DFT results

According to transition-state theory on rev-vdW-DF2//r2SCAN+rVV10 (no better than guessing on published processes), the initial uptake of HfCl4 with no inhibitor on TiN(111) bearing a full monolayer of O on the next N sites, one third of them capped with H, vs. amorphous SiO2 at 4.1 OH/nm² (P_prec = 10 Pa) (remark: this method missed its lab check on sticking probabilities; first steps on ideal surfaces, not a film's selectivity; one patch of a glass that a learned potential made; the slab has a lower form; this approach missed its lab check on selectivity; uptake on oxidised TiN may be too high) has a decimal log of the ratio of uptake rates on oxidized TiN and on SiO2 at 150 °C of 0.1, a decimal log of the ratio of uptake rates on oxidized TiN and on SiO2 at 250 °C of 0.4 and a decimal log of the ratio of uptake rates on oxidized TiN and on SiO2 at 350 °C of 1.0.